Calculated properties

Compound & Symmetry & Theory & Result \\
\hline
Sr-Bi compound Sr$_5$Bi$_3$ & P6$_3$/mcm & r2SCAN+rVV10 & formation energy -1.10 eV/atom \\
MgZn$_{15}$Ge$_{16}$As$_8$P$_{24}$ (110) & P1 & r²SCAN & surface energy 0.87 J/m2 \\